- In5Al in Cmmm, neutral In vacancy (site 2 of 3), 36-atom cell, In-rich: DFT-r2SCAN (remark: doubtful: the cells may differ in a second way, such as a distortion that only some of them made, so their differences needn't come from the stated change) formation energy E_f -0.12 eV
- Sc₂NbB₆ in #191, neutral Nb_Sc, 27-atom host supercell, chemical potentials taken from the elemental phases: TPSS (remark: doubtful: it includes the strain energy of another functional's geometry) formation energy E_f -0.06 eV
- CuFe₂Ge₂ in #51, neutral Fe_Ge (6-fold site), 30-atom host supercell, chemical potentials taken from the elemental phases: DFT-HSE06 (remark: doubtful: it includes the strain energy of another functional's geometry) formation energy E_f 0.18 eV
- GaAl₃Sb₄ in #25, neutral Ga_Al (site 1 of 2), 32-atom host supercell, chemical potentials taken from the elemental phases: PBEsol+D3(BJ) (remark: doubtful: it includes the strain energy of another functional's geometry) formation energy E_f -0.06 eV
- MgFeIr₂ in #225, neutral Ir_Mg, 32-atom host supercell, chemical potentials taken from the elemental phases: DFT-HSE06 (remark: doubtful: it includes the strain energy of another functional's geometry) formation energy E_f 1.47 eV
- Hf₂MoFe₃ in #166, neutral Va_Mo, 24-atom host supercell, chemical potentials taken from the elemental phases: DFT-PBEsol (remark: not the ground state) formation energy E_f 2.41 eV
- Pd3NiS4 in P42/m, neutral Pd vacancy (site 1 of 2), 32-atom cell, from the pure elements: DFT-PBEsol formation energy E_f 2.34 eV
- CoAg₃C₆N₆ in #162, neutral Va_Ag, 32-atom host supercell, chemical potentials taken from the elemental phases: DFT-r2SCAN formation energy E_f 2.25 eV